La-Rh-Ga compound LaRhGa (P-62m) | r2SCAN | K_0: 93 GPa
barium manganese nitride (Ba3Mn3N5) (P-1) | r2SCAN | K_0: 75 GPa